Calculated properties

actinium gallium fluoride AcGaF6 [R-3m]
functional: r2SCAN
formation energy per atom: -3.7 eV atom⁻¹

Zr2FeCu intermetallic [Fm-3m]
functional: r2SCAN
formation energy per atom: -0.1 eV atom⁻¹

manganese niobium oxide MnNbO4 [Pm]
functional: r2SCAN+U
formation energy per atom: -2.5 eV atom⁻¹

sodium neptunium fluoride Na2NpF6 [C2]
functional: r2SCAN
formation energy per atom: -3.6 eV atom⁻¹